trigonal strontium cadmium arsenide (SrCd2As2) (space group No. 164), uniaxial strain ∥ [1-100]: +3% by optB88-vdW (remark: doubtful: the differences between the cells may be largely numerical noise or rounding) -> lowest optical phonon at the zone centre (negative if imaginary) 59.71 cm⁻¹
orthorhombic tungsten vanadium oxide (WVO4) (space group No. 65), ε_biax = +1% in the (010) plane by PBE -> lattice constant a 6.711 Å, lattice constant b 6.826 Å, lattice constant c 2.890 Å, density 7.494 g/cm³, mean distance to the nearest neighbour 1.974 Å, shortest distance from O to its first shell of neighbours 1.955 Å
trigonal V3S4Se2 (space group No. 164) by PBE+D3(BJ) -> density 4.777 g/cm³, mean distance to the nearest neighbour 2.364 Å, lattice constant a 3.196 Å, lattice constant c 17.26 Å, mean distance from the V site to its 6 nearest neighbours 2.380 Å
orthorhombic KBSi2O6 (space group No. 19), +3% [001] uniaxial strain, lateral dimensions fixed by PBEsol -> mean electron effective mass 0.52 m_e